According to r²SCAN, Ti4SiGe3 (Cm) has a density of states within about 0.4 eV of the Fermi level of 0.486 states/eV per atom, a highest zone-centre vibration of the computed cell of 384.9 cm⁻¹ and an energy of mixing from TiSi and TiGe in the Cmcm structure of 8.635 meV/atom.
According to vdW-DF3-opt2, Nb3MoS8 (#160) has a density of states within about 0.4 eV of the Fermi level of 0.645 states/eV per atom.
According to LDA, In (#166) has a density of states within about 0.4 eV of the Fermi level of 0.382 states/eV per atom.
At the HSE06 level, NbMoW10 (P-1) shows a density of states within about 0.4 eV of the Fermi level of 0.324 states/eV per atom.
According to vdW-DF-C09, SrNbO2 (#166) has a density of states within about 0.4 eV of the Fermi level of 0.452 states/eV per atom.
According to r²SCAN, Hf2ZnIn (#123) has a density of states within about 0.4 eV of the Fermi level of 0.737 states/eV per atom and a highest zone-centre vibration of the computed cell of 185.6 cm⁻¹.
According to AM05, Sc3Ti3Ru2Al4 (#139) (sheared by +2.25% between the [100] and [001] axes) has a density of states within about 0.4 eV of the Fermi level of 0.810 states/eV per atom.
At the rVV10 level, Sn4SeS5 (#6) shows a density of states within about 0.4 eV of the Fermi level of 0.434 states/eV per atom, a highest zone-centre vibration of the computed cell of 258.3 cm⁻¹ and an energy of mixing from Sn2Se3 and Sn2S3 in the R-3m structure of -1.264 meV/atom.